Simulation summary

According to r2SCAN, V4P2O (P-6m2) has a mean atomic volume of 13.0 Å^3/atom. At the rSCAN level, Rb2ZnPtCl6 (P-3m1) (remark: doubtful: it includes the strain energy of another functional's geometry) shows an E_f of -1.32 eV/atom. According to LDA, Ta2TiN3 (P-6m2) (at 4 GPa) has a density of states N(E) averaged over approximately EF ± 0.2 eV of 0.407 states/eV per atom. At the PBE level, HgZnSeTe (R3m) (on the lattice of CdZnSeTe) (remark: without LO-TO splitting) shows a maximum zone-center phonon frequency (no LO-TO splitting) of 165 cm⁻¹.